Within r2SCAN, Hf2ZnIn [P4/mmm] is found to have a density of states within about 0.4 eV of the Fermi energy of 0.737 states/eV per atom and a highest zone-center phonon frequency of the computed cell of 185.6 1/cm.
tetragonal Cd2 Mg1 Sn2 Te5 [I-4m2, #119] was studied in AM05, where its lowest zone-center optical phonon frequency (negative if imaginary) equals -27.56 1/cm.
tetragonal N2 Nb1 Zr1 [P4/mmm, #123] (+2.25% shear strain between [110] and [001]) was studied in WC, where its density of states within about 0.2 eV of the Fermi energy equals 0.452 states/eV per atom and its average electron speed at the Fermi level equals 8.228 10⁵ m/s.
Al4SiC4 [P63mc] was studied in PBEsol, where its total (electronic + ionic) dielectric constant equals 16.
rhombohedral Ba2 Cu1 Zn1 [R3m, #160] was studied in vdW-DF, where its lowest zone-center optical phonon frequency (negative if imaginary) equals 49.26 1/cm.
Sr3AuN [Pm-3m] was studied in TM, where its formation enthalpy equals -0.5 eV atom⁻¹.
Within PBEsol, K2ThCu2S4 [C2/m] (at 3 GPa) (remark: without LO-TO splitting) is found to have an ω_max(Γ) of 323 1/cm.
SrCaZnTeO6 [Cm] was studied in MACE-MPA-0+D3(BJ) (machine-learned potential), where its formation enthalpy equals -2.3 eV atom⁻¹.
Within r2SCAN+D4, orthorhombic Au1 F2 [Cmce, #64] (+2% uniaxial strain along [001]) is found to have a volume per atom of 15 Å³/atom.
Within PBEsol, monoclinic Cs1 F4 O2 Os1 Rb1 [Cm, #8] (+1.5% biaxial strain in the (001) plane) (remark: doubtful) is found to have a relative permittivity ε_r (electronic contribution, averaged over directions) of 2.679 and an isotropically averaged refractive index n(λ → ∞) of 1.637.
trigonal Hf2 Pt1 Sn1 Te8 [P3m1, #156] was studied in HSE06, where its calculated band gap equals 0.0 eV.
Within r2SCAN, orthorhombic Au1 Ir1 Pt1 Ti1 [Pmmm, #47] (on the lattice of TiIrPtNi) (remark: without LO-TO splitting) is found to have an ω_max(Γ) of 271 1/cm.
tetragonal As2 Ca1 Sn1 [I-42d, #122] was studied in r2SCAN, where its formation enthalpy equals -0.6 eV atom⁻¹.
Within v2-sregTM, orthorhombic C1 Ge3 Pb1 Si3 [Amm2, #38] (+1.5% biaxial strain in the (010) plane) is found to have a density of states within about 0.2 eV of the Fermi energy of 0.261 states/eV per atom.
monoclinic Lu1 S4 Ta1 [C2/c, #15] (+0.5% uniaxial strain along [001]) was studied in r2SCAN (remark: without LO-TO splitting), where its ω_max(Γ) equals 439 1/cm.
Within HSE06, Cd4Bi [P-3m1] (on the lattice of In4Bi) is found to have a density of states within about 0.2 eV of the Fermi energy of 0.417 states/eV per atom.
Within SevenNet-l3i5 (machine-learned potential), trigonal C2 Ge2 Mn3 V1 [P3m1, #156] (remark: without LO-TO splitting) is found to have an ω_max(Γ) of 535 1/cm.
trigonal Ge1 In1 Te3 [P-31m, #162] was studied in BEEF-vdW, where its volume per atom equals 35 Å³/atom.
Within HSE06, monoclinic F1 O3 Se1 Tl1 [P2_1/m, #11] is found to have a calculated band gap of 2.6 eV.
tetragonal F4 Fr2 H2 K1 Sb1 [I4/mmm, #139] was studied in r2SCAN, where its harmonic average of the effective mass of holes over crystal directions equals 1.055 mₑ.
Within MACE-MPA-0 (machine-learned potential), LiFeHf2O6 [R3] is found to have a C44 of 44.73 GPa, a Poisson's ratio (Hill) of 0.309, a v_L (polycrystal) of 5.190 km/s, a transverse sound velocity v_t of the polycrystalline aggregate of 2.729 km/s and a Debye temperature Θ_D from the average sound velocity of 400.8 K.
Within HSE06, rhombohedral Bi2 S1 Sc2 Te5 [R3m, #160] (remark: doubtful: it includes the strain energy of another functional's geometry) is found to have a formation enthalpy of -0.8 eV atom⁻¹.
rhombohedral Ge2 In1 Li1 O6 [R3, #146] was studied in SevenNet-0 (machine-learned potential), where its volume per atom equals 10 Å³/atom.
Within M05-2X, orthorhombic Ca3 Se4 Sn1 [Cmmm, #65] is found to have a calculated band gap of 4.6 eV.
monoclinic Al2 S4 Te1 [C2/m, #12] was studied in RS-DDH+SOC, where its calculated E_g^dir equals 2.845 eV.
Within r2SCAN0, orthorhombic Cd1 S2 Se1 Zn2 [Imm2, #44] is found to have a calculated band gap of 3.2 eV.
Within r2SCAN, trigonal Cd1 Pb1 Sn1 Te3 [P3m1, #156] is found to have a lowest zone-center optical phonon frequency (negative if imaginary) of 29.32 1/cm.
rhombohedral Al3 Ni1 W2 [R-3m, #166] (-4.5% uniaxial strain along [0001], other dimensions held) was studied in PBEsol (remark: without LO-TO splitting), where its ω_max(Γ) equals 615 1/cm.
Within PET-OMAD-S (machine-learned potential), Ti2IrRhSb2 [P-4m2] is found to have a transverse sound velocity v_t of the polycrystalline aggregate of 2.242 km/s and a Debye temperature Θ_D from the average sound velocity of 281.9 K.
Within G0W0+BSE, Rb2YScS4 [P-3m1] (on the lattice of Cs2YScS4) is found to have an E_B of the lowest-lying direct exciton of 0.656 eV, a lowest bright exciton energy of 3.668 eV and a real part of the complex refractive index at 589 nm with excitonic effects of 2.259.
tetragonal Ag1 Hf1 Mg1 Zr1 [P4mm, #99] was studied in PBEsol, where its C13 equals 71.89 GPa, its C33 equals 113.7 GPa, its C44 equals 62.10 GPa, its ħω_p (directional average) equals 3.976 eV, its ħω_p,ab equals 3.959 eV and its c-axis unscreened plasma energy equals 4.008 eV.
Within PBEsol, Tl2BaSn2Te4 [C2/m] is found to have a calculated E_g^dir of 0.735 eV.